With r2SCAN, we obtain for Ta3W (Pm-3n) a magnetization M of 0.00 μB per atom.
With r2SCAN, we obtain for intermetallic CoNiPt (Imm2) a magnetization M of 1.03 μB per atom.
Calculations on the (01-12) surface of Bi4CuSnIr7Se11 (R3) with r2SCAN+rVV10 (remark: may be polar) yield a surface formation energy of 1.20 J m⁻².
With r2SCAN with independent particles and HSE06's gap, we obtain for Ba₂ZrTeO₆ (Fm3̄m) an Abbe no. of 12.9, a spread in the absorption edge across light polarizations of 0.00 eV, an ε∞ (IPA) of 5.16, a theoretical maximum solar cell efficiency for a film 500 nm thick of 3.0 % and an optical absorption coefficient α at 589 nm of 0.00 per μm.
With anisotropic Eliashberg theory in r2SCAN, we obtain for Y2Zr2N3 (C2/m) an anisotropic Migdal–Eliashberg critical temperature Tc (r²SCAN, SOC-corrected where applicable) of 1.4 K.
With r2SCAN, we obtain for MgZr₂H₆ (magnesium zirconium hydride) (P3̄m1) (spin-orbit: if heavy) a phonon-limited electrical resistivity at room temperature in the lowest-resistivity direction of 16.76 μΩ·cm, an electrical resistivity anisotropy ratio (max/min) of 824.32, an electrical resistivity due to phonon scattering at 77 K in the Ziman approximation, using r2SCAN with any correction for spin-orbit interaction of 3.73 μΩ·cm, a (1/ρ)(dρ/dT) of the phonon-limited resistivity at room temperature in r2SCAN with any SOC correction of 0.397 % per K, a Drude momentum relaxation time of electrons at room temperature in r2SCAN, with any spin-orbit coupling correction included of 23.4 fs and a plasma frequency (r2SCAN, with any SOC correction) of 2.88 eV.
Calculations on an intermetallic Os₇Ga₁₂Al₁₂(111) slab (Pm3̄) with r2SCAN (remark: may be polar) yield a surface formation energy of 1.51 J m⁻².
Calculations on Nd₂LuGa₅O₁₂ (neodymium lutetium gallium oxide) (I4₁/acd) with r2SCAN yield a pressure coefficient of the mean refractive index of -0.75 10⁻³ per GPa, a maximum stress-optic constant C of 2.99 per TPa, a maximum acousto-optical figure of merit n⁶p²/(ρv³) for longitudinal sound waves of 0.34 10⁻¹⁵ s³/kg and a maximum Brillouin figure of merit n⁷p²/(ρv) of 2.1 10⁻⁹ m² s/kg.